Calculated properties

- AlCl3 adsorbed on graphite(0001), intact molecule, surface coverage 0.77 nm^-2: r2SCAN+rVV10 shortest nonbonded distance from adsorbate Al to surface C 2.94 Å, largest change in Al-Cl bond length on adsorption 0.014 Å
- AlMe3 adsorbed on Si(111), with one CH3 on each top Si atom, coverage 0.87 per nm², intact: r2SCAN+rVV10 shortest nonbonded distance from adsorbate Al to surface C 2.93 Å